Calculations on Cu2Cd2SSe3 [Cmmm] with r2SCAN meta-GGA yield a formation energy of -0.25 eV per atom. Calculations on hexagonal ScCdGa [P-6m2, #187] with r2SCAN meta-GGA yield a density of 6.409 g/cm³, a mean distance to the nearest neighbour of 2.791 Å, a lattice constant a of 4.568 Å, a lattice constant c of 3.256 Å and a mean distance from the Cd site to its 3 nearest neighbours of 2.637 Å. Calculations on monoclinic In$_3$Al$_5$PAs$_7$ [Pm, #6] with MACE-MPA-0 (machine-learned potential) yield a bulk modulus of 69 GPa. Calculations on tetragonal Sr$_2$Zn$_3$Ge$_5$ [P-4m2, #115] with WC (remark: doubtful: it includes the strain energy of another functional's geometry) yield a formation energy of -0.28 eV per atom. Calculations on orthorhombic ordered NiGe$_{0.5}$Si$_{0.5}$ [Pmc2$_1$, #26] with WC yield a volume of 12.6 Å³ per atom. With rev-vdW-DF2, we obtain for trigonal Ga$_2$B$_4$N$_5$P [P3m1, #156] a density of 3.400 g/cm³, a mean distance to the nearest neighbour of 1.740 Å, a lattice constant a of 2.570 Å, a lattice constant c of 24.22 Å and a mean distance from the Ga site to its first shell of neighbours of 2.462 Å. Calculations on ReCoSi [P-62m] with OFR2 yield a density of states within about 0.2 eV of the Fermi level of 0.784 states/eV per atom. With OFR2, we obtain for orthorhombic SnTe [Pnma, #62] an onset of strong absorption (10 per μm) of 1.180 eV, a reflectance at 589 nm of 55.61 %, a refractive index at 589 nm of 4.786, an extinction coefficient at 589 nm of 3.106, a refractive index at 193 nm of 0.924 and an extinction coefficient at 193 nm of 1.850. When SnTe (Fm-3m) is measured, the refractive index is 6.5 (at 1000 nm, 298 K). With r2SCAN meta-GGA, we obtain for tetragonal VNi$_5$Cu$_2$ [I4/mmm, #139] (+1.2% biaxial strain in the (001) plane) a lattice constant a of 3.599 Å, a lattice constant c of 13.56 Å, a density of 8.913 g/cm³, a mean distance to the nearest neighbour of 2.457 Å, a shortest distance from Ni to its first shell of neighbours of 2.448 Å and a longest distance from Ni to its first shell of neighbours of 2.545 Å. Calculations on tetragonal Y$_2$BiO$_2$ [I4/mmm, #139] (+2.4% uniaxial strain along [100]) with DFT (PBEsol) yield a density of states within about 0.2 eV of the Fermi level of 0.123 states/eV per atom and a uniaxial stress, positive in tension of 1.916 GPa. With rVV10, we obtain for monoclinic C$_8$H$_4$Br$_2$O$_2$ [C2/c, #15] a calculated band gap of 3.25 eV. With EAM (force field), we obtain for tetragonal PdNi$_3$ [I4/mmm, #139] a lowest optical phonon at the zone centre (negative if imaginary) of 114.6 cm⁻¹. Calculations on hexagonal CaAgAs [P-62m, #189] with DFT (PBEsol) yield a bulk modulus of 70 GPa. Calculations on monoclinic ZrTa$_3$Pt$_2$Ge$_4$ [Cm, #8] (+1% uniaxial strain along [001]) with r2SCAN+SOC yield a density of states within about 0.2 eV of the Fermi level of 0.351 states/eV per atom. Calculations on 2H-GaSb with r2SCAN meta-GGA yield a bulk modulus of 54 GPa. In the lab, GaSb (6-coordinate) shows a bulk modulus of 58.8 GPa (high-pressure phase). Calculations on hexagonal V$_2$CSb [P6$_3$/mmc, #194] with OFR2 yield a volume of 13.4 Å³ per atom.